Calculated properties

defect chalcopyrite ZnIn2Se4 was studied in GGA-PBEsol, where its lowest optical phonon at the zone centre (negative if imaginary) equals 64.89 cm⁻¹.
Within SevenNet-0 (machine-learned potential), PtCoNi2Si4 in Pm, no. 6 (remark: doubtful: it relaxed to a cell whose proportions differ from the given one's by over 8%) is found to have a lowest optical phonon at the zone centre (negative if imaginary) of 91.26 cm⁻¹.
Within rev-vdW-DF2, FeBr2 in P4_2/mnm, no. 136 (remark: not the ground state) is found to have a lowest optical phonon at the zone centre (negative if imaginary) of -28.18 cm⁻¹.
Within EAM (force field), Fe5W3 in Im-3m, no. 229 is found to have a lowest optical phonon at the zone centre (negative if imaginary) of 104.1 cm⁻¹.
Pd3P2S8 in P-3m1 (+3% uniaxial strain along [1-100], other dimensions held) was studied in PBE+D3(BJ), where its lowest optical phonon at the zone centre (negative if imaginary) equals 76.28 cm⁻¹, its mean electronic relative permittivity equals 6.975 and its long-wavelength refractive index (mean over directions) equals 2.641.
RuMoCN in P6_3mc, no. 186 was studied in SevenNet-l3i5 (machine-learned potential), where its lowest optical phonon at the zone centre (negative if imaginary) equals -103.2 cm⁻¹.
Within GGA-PBEsol, GeSi2 in P3m1, no. 156 is found to have a lowest optical phonon at the zone centre (negative if imaginary) of 70.85 cm⁻¹.
Within MACE-MPA-0 (machine-learned potential), an ultrathin sheet of GeS (+1.5% biaxial strain in its plane) is found to have a lowest optical phonon at the zone centre (negative if imaginary) of 81.58 cm⁻¹.